Computed values

formula, space group, case, method, remark, calculated band gap [eV]
Hf2TaNbC4, Pmm2, -, r2SCAN meta-GGA, -, 0.00
K2NaLiTe2, P-4m2, -, DFT (PBEsol), -, 2.20
trigonal InGaAl₄P₆, P3m1, -, WC, -, 1.09
dehydroxylated pyrophyllite (Al2Si4O11), P-1, -, mBJ, -, 6.87
Si13C, I-4m2, on the lattice of Ge13C, DFT (PBEsol), -, 0.00
trigonal Pt₃Ag₂Cu, P3̄m1, -1% strain applied along the [112̄0] axis, HSE06 hybrid DFT, -, 0.00
tetragonal InAl₂NP₂, I4̄m2, "[100], [001] shear strain component = +2.25%", B3LYP, -, 1.55
ZnTl2SnP4, I-42m, -, MGGAC, -, 0.90
tetragonal Y₂CuZnBi₂O₂, P4̄m2, -, r2SCAN meta-GGA, -, 0.00
Al5As2P3, R3m, -, evGW@r²SCAN, -, 2.29
kesterite Cu₂ZnSnS₄, -, -, r2SCAN meta-GGA, -, 0.47
Cs2SnPbSb2, Pm, -, HSEsol, -, 0.56
tetragonal WNbGeSi₃, P4/mmm, -, HSE06 hybrid DFT, -, 0.00
rhombohedral Ta₂RuAl₃, R3̄m, -, LAK, -, 0.00
orthorhombic Mg₂GaSi, Amm2, "-2.25% strain along [100], no Poisson relaxation", TM, doubtful: the cell isn't fully relaxed, 0.00
rhombohedral ordered In₀.₅Al₀.₅Sb, R3m, -, r2SCAN meta-GGA, -, 0.78
monoclinic LiHTe, P2₁/m, -, r²SCAN50+SOC, doubtful: it relaxed to a cell whose proportions differ from the given one's by over 8%, 4.92
Cu2SbTe, Amm2, -, OFR2, -, 0.00
InAl2PAs2, I-4m2, -, DFT (PBEsol), -, 1.17
cubic LuPdCuSn, F4̄3m, in the ScPdCuSn lattice, HSE06 hybrid DFT, -, 0.00
orthorhombic HgPb₃S₂Se₂, Pmm2, -, vdW-DF2, -, 0.00
tetragonal TiCrN, P4/nmm, -, HISS, -, 0.00
Cd3HgSSe3, Pm, -, r²SCAN-L, -, 0.47
tetragonal NiGe, P4/nmm, in the NiSi lattice, r2SCAN meta-GGA, -, 0.00